Calculated properties

1. PdNi5 in P-3m1, (10-10) surface, 11.0 Å film: MACE-MPA-0 (machine-learned potential) surface formation energy 2.23 J/m²
2. SrTiIr(100) surface in No. 129, 8.6 Å film: DFT-r2SCAN surface formation energy 1.19 J/m²
3. Ti5Pd(100) surface in No. 65, 6.6 Å film: MEAM (force field) surface formation energy 2.64 J/m²
4. Sr3In4Ge2(110) surface in No. 12, 17.2 Å film: DFT-PBEsol surface formation energy 0.71 J/m²
5. Ag3Sn(0001) surface in No. 194, 9.5 Å film: MACE-MPA-0 (machine-learned potential) surface formation energy 0.57 J/m²
6. Pt2Cu(001) surface in No. 63, 9.7 Å film: r²SCAN+SOC surface formation energy 2.10 J/m²
7. MgAg2Cu(100) surface in No. 139, 4.0 Å film: EAM (force field) surface formation energy 0.82 J/m²
8. CdZn2O3 in Cc, (010) surface, 10.1 Å film: DFT-PBEsol surface formation energy 0.95 J/m²
9. LaCrS3(001) surface in No. 62, 13.0 Å film: r²SCAN+rVV10 surface formation energy 1.04 J/m²
10. CdVO3(100) surface in No. 62, 14.3 Å film: DFT-HSE06 surface formation energy 0.65 J/m²
11. YCuSi(11-20) surface in No. 194, 6.1 Å film: DFT (LDA) (remark: doubtful: it includes the strain energy of another functional's geometry) surface formation energy 1.90 J/m²
12. K2NiF6 (potassium hexafluoronickelate(IV)) in No. 225, (110) surface, 8.6 Å film: HISS (remark: doubtful: it includes the strain energy of another functional's geometry) surface formation energy 0.19 J/m²
13. SrMg4(110) surface in No. 87, 10.2 Å film: r²SCAN+SOC (remark: doubtful: it includes the strain energy of another functional's geometry) surface formation energy 0.69 J/m²
14. WRh3 in Pmmn, (100) surface, 10.8 Å film: SevenNet-l3i5 (machine-learned potential) surface formation energy 1.82 J/m²
15. Pd2NiTe2(010) surface in No. 72, 11.3 Å film: DFT-r2SCAN surface formation energy 0.18 J/m²
16. ZrPtPd2(001) surface in No. 63, 6.9 Å film: DFT-r2SCAN surface formation energy 1.68 J/m²
17. Pd3In(100) surface in No. 59, 4.6 Å film: mBEEF (remark: doubtful: it includes the strain energy of another functional's geometry) surface formation energy 1.11 J/m²
18. Ta3Al2(100) surface in No. 127, 10.4 Å film: MACE-MPA-0 (machine-learned potential) surface formation energy 2.33 J/m²
19. Mg2HfO4(100) surface in No. 12, 21.1 Å film: rev-vdW-DF2 (remark: doubtful: it includes the strain energy of another functional's geometry) surface formation energy 0.86 J/m²
20. Hf2ZrN(100) surface in No. 52, 11.1 Å film: DFT-PBEsol surface formation energy 2.66 J/m²
21. TiBiSe2(11-20) surface in No. 187, 5.2 Å film: DFT-r2SCAN surface formation energy 0.53 J/m²
22. RbC(010) surface in No. 62, 7.0 Å film: DFT-PBEsol surface formation energy 0.29 J/m²
23. Hf2TiNbN4(100) surface in No. 119, 8.8 Å film: DFT-r2SCAN surface formation energy 1.55 J/m²
24. MnNi5 in Cmmm, (010) surface, 5.2 Å film: DFT-r2SCAN (remark: doubtful) surface formation energy 2.54 J/m²